DFT results

Ta2O5 (tantalum pentoxide) [Cmmm], at 3 GPa by PBEsol (remark: without LO-TO splitting) -> highest-frequency Γ mode without LO–TO splitting 877 cm^-1
c-Zr3N4 [I-43d] by PET-OMat-S (machine-learned potential) (remark: without LO-TO splitting) -> highest-frequency Γ mode without LO–TO splitting 636 cm^-1
CdS4Zn3 [P-43m] by r2SCAN (remark: without LO-TO splitting) -> highest-frequency Γ mode without LO–TO splitting 324 cm^-1
CsRbHCl [R3m], +0.8% biaxial strain in the (0001) plane by r2SCAN (remark: without LO-TO splitting) -> highest-frequency Γ mode without LO–TO splitting 549 cm^-1
CdSnN2 (cadmium tin nitride) [I-42d] by PBEsol (remark: without LO-TO splitting) -> highest-frequency Γ mode without LO–TO splitting 651 cm^-1
AlAsIn2P2 [Cm] by PBEsol (remark: without LO-TO splitting) -> highest-frequency Γ mode without LO–TO splitting 414 cm^-1
CaLaMg2 [Fm-3m] by PBEsol (remark: without LO-TO splitting) -> highest-frequency Γ mode without LO–TO splitting 210 cm^-1
InGa2BSb4 [Pm], +2% biaxial strain in the (001) plane by r2SCAN (remark: without LO-TO splitting) -> highest-frequency Γ mode without LO–TO splitting 483 cm^-1
Nb3Cu2Al [P4/mmm] by PBEsol (remark: without LO-TO splitting) -> highest-frequency Γ mode without LO–TO splitting 316 cm^-1
GeN8Si5 [F-43m], at 6 GPa by PBEsol (remark: without LO-TO splitting) -> highest-frequency Γ mode without LO–TO splitting 988 cm^-1
GaPt2SrTi [I-4m2], -1.5% biaxial strain in the (001) plane by r2SCAN (remark: without LO-TO splitting) -> highest-frequency Γ mode without LO–TO splitting 249 cm^-1
CaHf2N4Sr [P4mm] by r2SCAN (remark: without LO-TO splitting) -> highest-frequency Γ mode without LO–TO splitting 755 cm^-1